First-principles data

baddeleyite-type HfO2, substitutional scandium impurity at the hafnium site adjacent to a substitutional fluorine impurity at the oxygen site, charge -1, spin 1/2, on the O site with 3 Hf at a mean 2.08 Å, about C1 symmetry, nucleus: O with 4 Hf at 2.12 to 2.28 Å, 2.13 Å from the atom with the most spin by PBEsol on HSE06 geometries -> isotropic ¹⁷O hyperfine coupling a -1.15 MHz, axial ¹⁷O hyperfine coupling b (A∥ = a + 2b) -6.01 MHz, quadrupole coupling eQVzz/h of ¹⁷O 0.30 MHz, net spin on the atom (in its Voronoi cell) 0.077 electrons
alpha-Al2O3 [R-3c], tantalum interstitial, charge +1, spin 1, about S6 symmetry, nucleus: O with 4 Al at 1.82 to 1.98 Å, 4.48 Å from the atom with the most spin, mean of 6 alike by HSE06 -> isotropic ¹⁷O hyperfine coupling a -0.53 MHz, axial ¹⁷O hyperfine coupling b (A∥ = a + 2b) -0.16 MHz, quadrupole coupling eQVzz/h of ¹⁷O 2.19 MHz, field-gradient asymmetry η 0.76, net spin on the atom (in its Voronoi cell) 0.001 electrons